amorphous SiO2 with 4.1 OH per nm², band of the C-C stretch of CH bonded to two C (mixed with the bend of CH bonded to two C; the highest in wavenumber of 4 such; 2 modes per cell) at the reacting site after the step O-H* + SiPh(OMe)3 → O-SiPh(OMe)2* + MeOH, 1.5 nm² cell
functional: r2SCAN+rVV10
remark: one small patch, and a learned potential made the glass; the product may have lower forms
contrib. of named motion to band: 68 %

(2×1)-reconstructed Si(100) surface with each dimer atom capped by a single H, band of the bend of CH bonded to two C and Hf (mixed with the C-C stretch of CH bonded to two C and Hf; the 4th highest in wavenumber of 6 such; 2 modes per cell) at the reacting site after the step Si-H* + Hf(MeCp)2Me(OMe) → Si-Hf(MeCp)2(OMe)* + CH4, in-plane cell area of 1.2 nm²
functional: r2SCAN+rVV10
remark: the product may have lower forms
contrib. of named motion to band: 45 %

a-InGaZnO4 with 6.9 surface OH sites per nm², band of the bend of OH bonded to two Zn (mixed with the twist of SiH2 bonded to two O; torsion of OH bonded to Si; the higher in wavenumber of 2 such; one mode per cell) at the reacting site after the step O-SiH2(NEt2)* + H2O → O-SiH2(OH)* + HNEt2 (earlier: SiH2(NEt2)2 binds at O-H and loses NEt2 as HNEt2), in-plane cell area of 1.2 nm²
functional: r2SCAN+rVV10
remark: one small patch, and a learned potential made the glass; the product may have lower forms
contrib. of named motion to band: 50 %

hydroxylated monoclinic HfO2(-111), with 2.3 terminal OH and 2.3 bridging OH per nm², band of the bend of NH bonded to C and Hf (mixed with the symmetric Hf-O stretch of OH bonded to two Hf; skeletal bend at OH bonded to two Hf; the lower in wavenumber of 2 such; one mode per cell) at the reacting site after the step OH* + aniline → NHPh* + H2O, 1.3 nm² cell
functional: r2SCAN+rVV10
remark: the product may have lower forms; less sure, as it couples to atoms that were held
contrib. of named motion to band: 42 %